Computed values

Within r2SCAN meta-GGA, RhPt<sub>3</sub>Ge<sub>4</sub> in Pm, no. 6 is found to have a mean Bader charge on rhodium atoms of -0.37 e, a mean Bader charge on platinum atoms of -0.66 e and a mean Bader charge on germanium atoms of 0.59 e.

BaNb(PO<sub>4</sub>)<sub>2</sub> in C2/m, no. 12 was studied in r2SCAN meta-GGA, where its mean Bader charge on barium atoms equals 1.72 e, its mean Bader charge on niobium atoms equals 2.62 e, its mean Bader charge on phosphorus atoms equals 3.89 e and its mean Bader charge on oxygen atoms equals -1.51 e.

shirokshinite (K<sub>0.5</sub>Na<sub>0.5</sub>MgSi<sub>2</sub>O<sub>5</sub>F) was studied in r2SCAN meta-GGA, where its mean Bader charge on potassium atoms equals 0.91 e, its mean Bader charge on sodium atoms equals 0.87 e, its mean Bader charge on magnesium atoms equals 1.77 e, its mean Bader charge on silicon atoms equals 3.33 e, its mean Bader charge on oxygen atoms equals -1.69 e and its mean Bader charge on fluorine atoms equals -0.91 e.

Cs<sub>2</sub>CaYbBi<sub>2</sub> in P-4m2, no. 115 was studied in r2SCAN+rVV10, where its mean Bader charge on cesium atoms equals 0.67 e, its mean Bader charge on calcium atoms equals 1.35 e, its mean Bader charge on ytterbium atoms equals 1.23 e and its mean Bader charge on bismuth atoms equals -1.97 e.

TaFe<sub>5</sub> in Cmmm, no. 65 was studied in r2SCAN meta-GGA, where its mean Bader charge on tantalum atoms equals 0.85 e and its mean Bader charge on iron atoms equals -0.17 e.

MgTi<sub>2</sub>O<sub>2</sub>(PO<sub>4</sub>)<sub>2</sub> in Fdd2, no. 43 was studied in r2SCAN meta-GGA, where its mean Bader charge on magnesium atoms equals 1.80 e, its mean Bader charge on titanium atoms equals 2.36 e, its mean Bader charge on phosphorus atoms equals 3.89 e and its mean Bader charge on oxygen atoms equals -1.43 e.

Within r2SCAN meta-GGA, La<sub>5</sub>PdAg<sub>2</sub> in Pbam, no. 55 is found to have a mean Bader charge on lanthanum atoms of 1.03 e, a mean Bader charge on palladium atoms of -1.99 e and a mean Bader charge on silver atoms of -1.58 e.

Within r2SCAN+U, SrMoF5 in C2/c is found to have a mean Bader charge on strontium atoms of 1.76 e, a mean Bader charge on molybdenum atoms of 2.16 e and a mean Bader charge on fluorine atoms of -0.78 e.

Within r2SCAN+rVV10, Sr3O(OH)4 in P-3m1 is found to have a mean Bader charge on strontium atoms of 1.61 e, a mean Bader charge on oxygen atoms of -1.40 e and a mean Bader charge on hydrogen atoms of 0.54 e.

Within r2SCAN meta-GGA, K<sub>3</sub>Li<sub>2</sub>RhF<sub>9</sub> in P-3m1, no. 164 is found to have a mean Bader charge on potassium atoms of 0.90 e, a mean Bader charge on lithium atoms of 0.91 e, a mean Bader charge on rhodium atoms of 1.98 e and a mean Bader charge on fluorine atoms of -0.72 e.

Within r2SCAN meta-GGA, TaNiAs in Pnma is found to have a mean Bader charge on tantalum atoms of 1.16 e, a mean Bader charge on nickel atoms of -0.23 e and a mean Bader charge on arsenic atoms of -0.92 e.

Within r2SCAN meta-GGA, Cs<sub>2</sub>Li<sub>3</sub>GaS<sub>4</sub> in Ibam, no. 72 is found to have a mean Bader charge on cesium atoms of 0.81 e, a mean Bader charge on lithium atoms of 0.88 e, a mean Bader charge on gallium atoms of 1.26 e and a mean Bader charge on sulfur atoms of -1.38 e.